Calculated properties

crystal; symmetry; system; method; remark; result
Zn (zinc); P63/mmc, no. 194; (11-20) surface, cleavage plane between layers 1.30 Å apart, 15.7 Å slab, 1×1 surface cell, relaxed, one of its two surfaces, Zn site 0.02 Å under the top atom; DFT (r2SCAN); may depend on the slab's thickness; "vertical shift from the bulk lattice site (positive towards the vacuum) -0.26 Å; lateral atomic relaxation from the bulk-truncated position 1.22 Å; partial charge from Bader analysis 0.01 e; minimum Zn-Zn distance 2.459 Å"
TiN; Fm-3m; open step along [11-2] on the Ti-ended (111) surface, unreconstructed, one layer high, from the vicinal (7 11 9) surface with terraces 13.4 Å wide, second lowest-energy edge termination in PBEsol at midway chemical potentials, whose least coordinated atom is Ti with 2 neighbours, stoichiometric, for the N atom with 5 neighbours within 2.53 Å; DFT (PBEsol); -; "z − z_bulk (z along the outward normal of the vicinal surface) 0.04 Å; average bond length change relative to bulk -2.2 %"
NiSi2 (nickel disilicide); -; open step edge parallel to [11-2] between (111) terraces, fluorite-type, bulk-terminated, single-layer step, vicinal (597), terraces 13.3 Å, full Si-Ni-Si terrace layer, termination of third-lowest energy (PBEsol, μ midway), lowest-CN atom Ni at CN = 4, non-stoichiometric by −1 Si per step period, Si average over CN 7 sites within 2.80 Å; DFT (PBEsol); -; "z − z_bulk (z along the outward normal of the vicinal surface) -0.03 Å; average bond length change relative to bulk -0.7 %"
VAl3 (vanadium trialuminide); I4/mmm, no. 139; (110) surface, tI8 D0_22, 15.9 Å non-symmetric slab relaxed in 1×1, planes at the cut 1.32 Å apart, Al top layer on one side and V,Al on the other, Al side, Al at z = −1.14 Å from the topmost atom; DFT (r2SCAN); r2SCAN probably overstates the clean faces' magnetism; "vertical shift from the bulk lattice site (positive towards the vacuum) 0.13 Å; lateral atomic relaxation from the bulk-truncated position 0.00 Å; partial charge from Bader analysis 0.21 e; shortest aluminum-vanadium distance 2.649 Å; local magnetic moment 0.00 μB"
Ta (tantalum metal); Im-3m, no. 229; kink in the [1-11]-oriented step on the (110) surface, non-reconstructed (17 14 -5) vicinal slab, 12.3 Å kink separation, 9.6 Å terrace width, mean for 10-coordinate tantalum atoms counting bonds up to 3.41 Å; DFT (PBEsol); -; "z − z_bulk (z along the outward normal of the vicinal surface) -0.09 Å; average bond length change relative to bulk -1.4 %; occupied d-band center relative to the Fermi level -1.58 eV"
PtSe2; P-3m1; (0001) surface, 1T polytype, 21.2 Å slab, relaxed in the 1×1 cell, cut between atomic planes 2.70 Å apart, with Se outermost on both sides, for the outermost Se atom; r2SCAN+rVV10; -; "vertical shift from the bulk lattice site (positive towards the vacuum) 0.02 Å; lateral atomic relaxation from the bulk-truncated position 0.00 Å; partial charge from Bader analysis -0.09 e; shortest selenium-platinum distance 2.522 Å"
Pt2Si; I4/mmm; (001) surface, 17.9 Å slab, relaxed in the 1×1 cell, cut between atomic planes 1.49 Å apart, with Si outermost on one side and Pt on the other, on the side cut with Si outermost, for the outermost Si atom; DFT (r2SCAN); -; "vertical shift from the bulk lattice site (positive towards the vacuum) -0.06 Å; lateral atomic relaxation from the bulk-truncated position 0.00 Å; partial charge from Bader analysis 1.07 e; shortest silicon-platinum distance 2.416 Å"
W (tungsten); Im-3m, no. 229; [01-1]-oriented step edge, as found on vicinal surfaces inclined toward (111), on the (211) face, vicinal (533), 14.6 Å terraces, step height 1 ML, no reconstruction, W site with CN = 13 for r_cut = 3.28 Å; DFT (PBEsol); -; "z − z_bulk (z along the outward normal of the vicinal surface) 0.13 Å; average bond length change relative to bulk -0.5 %; occupied d-band center relative to the Fermi level -2.81 eV"